compound	space group	case	functional	result
hexagonal LiPt	P-6m2, No. 187	-	r2SCAN	calculated bandgap 0.00 eV
trigonal Ti4Si2C3	P-3m1, No. 164	-	r2SCAN	mass density 4.36 g/cm3; energy of cohesion 6.39 eV per atom; total DOS at the Fermi energy 0.274 per eV per atom
rhombohedral LuSc3Al8	R3m, No. 160	-	r2SCAN	average vacancy-set energy 1.77 eV
DyZnAsO	R-3m	-	r2SCANh	average volume per atom 17.2 Å3/atom
tetragonal MoReB2	I41md, No. 109	-	r2SCAN	bulk elastic modulus 348 GPa
tetragonal In31TcO32	P4mm, No. 99	-	r2SCAN	modulus of rigidity (G) 27 GPa; tensile modulus 75 GPa
orthorhombic BaWS4	Pnna, No. 52	-	DD-RSH-CAM with spin-orbit coupling	calculated lowest direct band-to-band transition energy minus band gap in DD-RSH-CAM 0.00 eV
trigonal Mn4CoGe3	P-31m, No. 162	-	r2SCAN	net magnetic moment μ 1.81 Bohr magnetons per atom
HfTiIr2Pt4	I4/mmm	(101) surface, sites: 2	RPA, on RPBE's structures	E_ads^RPA(CO) -1.90 eV
rhombohedral NaVN2	R32, No. 155	-	HSE06	calculated bandgap 1.76 eV
K2Mo6Se3S3	P-3	-	PBEsol	mass density 5.40 g/cm3; ΔE vs. competing phases 2 meV/atom
tetragonal Li2Ag8Pb5Mg5S20	I-4, No. 82	-	r2SCAN	heat of formation -0.64 eV per atom